Calculated properties

formula; symmetry; case; functional; remark; calculated energy gap between occupied and unoccupied states [eV]
Ba₂LaRuO₆; P1̄, #2; Lu_Ba, 12.5% Lu substitution; DFT-PBEsol; not the ground state; 0.000
CuHg₂GaSe₄; I4̄2m, #121; Sb_Hg, substituted fraction x = 1/8; DFT (LDA); -; 0.000